DFT results

[r²SCAN+rVV10] CrOCl in Pmmn, No. 59, two-dimensional (2D) nanosheet, 1 layer: valence band maximum below the vacuum level = 6.47 eV
[DFT-r2SCAN] Co4PdNi in P3m1, No. 156: formation energy = 0.04 eV per atom
[r²SCAN+rVV10] ZrAgIn2 in P4/mmm, No. 123: V/N = 20.5 Å³ per atom
[DFT-HSE06] Hf2RhZn, thin film exposing the (110) face, about 9 Å thick: density of states N(E) averaged over approximately EF ± 0.2 eV = 0.529 states/eV per atom
[DFT-PBEsol] Hf2ZrTiSi8 in C222, neutral Si vacancy (next to 2 Hf, 9 Si, 1 Ti and 2 Zr), 24-atom cell: density of states N(E) averaged over approximately EF ± 0.4 eV = 0.441 states/eV per atom
[DFT-PBEsol] Sn6GeSi5 in Pm, No. 6, Sb replacing Sn (SbSn) (site 3 of 6), 1 in 12: density of states N(E) averaged over approximately EF ± 0.4 eV = 0.217 states/eV per atom
[revTPSS] LiBaBi in P63/mmc, No. 194, (11-20) slab, 12.4 Å film: electron affinity χ = 2.83 eV
[r²SCAN+rVV10] YPt2Ni3 in P6/mmm, No. 191: density of states N(E) averaged over approximately EF ± 0.4 eV = 0.780 states/eV per atom, spin polarisation near the Fermi level = -43.83 %, maximum site-projected spin moment = 0.647 Bohr magnetons
[HISS] ZrNH in F-43m: theoretical band gap = 3.28 eV
[DFT-HSE06] Fr2VOF5 in I4mm, (100) surface, 9.5 Å film: theoretical Eg (direct) = 4.632 eV
[DFT-PBEsol] Pd8AuIn2 in Immm, No. 71: V/N = 16.2 Å³ per atom
[HSE03] Li2BaAs2 in I4/mmm, No. 139, (100) slab, 13.5 Å film: theoretical Eg (direct) = 0.810 eV
[PET-OMat-S (machine-learned potential)] Sc5IrPt4 in P4/mmm, No. 123: formation energy = -1.17 eV per atom
[r²SCAN+D3(BJ)] LaPd4Sn6 in I-42m, No. 121: formation energy = -0.51 eV per atom
[DFT-HSE06] Ge3Si2C3 in Fmm2, No. 42, neutral Si vacancy (VSi), 64-atom cell: theoretical largest spacing between adjacent energy levels near the Fermi level = 0.574 eV, theoretical gap between the highest occupied and lowest unoccupied levels = 0.574 eV
[DFT-PBEsol] Ti3Ru4Al in Pmmm, neutral Ru-on-Al antisite, 32-atom cell (remark: doubtful: the average over energy may be far from the value at the Fermi level itself, and can even change the other way): density of states N(E) averaged over approximately EF ± 0.4 eV = 0.393 states/eV per atom
[RS-DDH] Ag4Br3I in I-42m, No. 121, neutral I vacancy (VI), 32-atom cell: maximum site-projected spin moment = 0.045 Bohr magnetons
[MS-B86bl] NbMoN2 in P63/mmc, No. 194: density of states N(E) averaged over approximately EF ± 0.2 eV = 0.268 states/eV per atom
[DFT-PBEsol] PdSnS in P213, No. 198: V/N = 19.0 Å³ per atom
[DFT-HSE06] TiCr2 in Fd-3m, V substituting for Cr, 1 in 16: substitution energy = -1.03 eV
[DFT-r2SCAN] KAg2PSe4 in I-42m, No. 121, (100) slab, 6.8 Å film: theoretical band gap = 1.60 eV
[DFT-r2SCAN] Cd2STe in Pmn21, No. 31, (100) slab, 10.9 Å film: surface energy γ = 0.31 J/m2
[SCAN+rVV10] Sn6Ge3Si in Cm, No. 8: density of states N(E) averaged over approximately EF ± 0.4 eV = 0.128 states/eV per atom
[BLYP] SrAu2AgZn2 in P-3m1, No. 164 (remark: doubtful): density of states N(E) averaged over approximately EF ± 0.4 eV = 0.396 states/eV per atom
[DFT-r2SCAN] Ta2NbFe8Ga in P3m1, neutral Fe vacancy (site 4 of 4), 36-atom cell, from the pure elements (remark: doubtful: the cells may be in different spin or electronic states, so their differences needn't come from the stated change): defect formation enthalpy ΔHf = -0.43 eV
[DFT-PBEsol] FeIrPt6 in I4/mmm, No. 139: K0 = 283 GPa
[GAM] Ag2In in P-62m, No. 189, Al replacing In (AlIn) (site 1 of 2), 1 in 9 (remark: doubtful: it includes the strain energy of another functional's geometry): substitution energy = 0.21 eV
[DFT-PBEsol] Hf3Zr3C2P2 in Cm: density of states N(E) averaged over approximately EF ± 0.4 eV = 0.410 states/eV per atom, alloy formation enthalpy from the Cmcm parent compounds Zr3CP and Hf3CP = -0.008 meV atom⁻¹
[DFT-r2SCAN] Sc4Zn in I4/mmm, No. 139, (101) slab, 12.7 Å film: density of states N(E) averaged over approximately EF ± 0.2 eV = 1.385 states/eV per atom
[HISS] Si7C in Pm: density of states N(E) averaged over approximately EF ± 0.4 eV = 0.020 states/eV per atom
[DFT-r2SCAN] SrTa2V2O11 in Cm, Re substituting for Ta (site 2 of 2), 1 in 4: lattice parameter along the a axis = 9.502 Å, unit cell dimension b = 5.533 Å, c-axis length = 9.513 Å, average bond length at the dopant site (6 nearest neighbors) = 1.927 Å, volume change per atom = -0.707 %
[r²SCAN+rVV10] W2Mo in Cmcm, No. 63: density of states N(E) averaged over approximately EF ± 0.2 eV = 0.442 states/eV per atom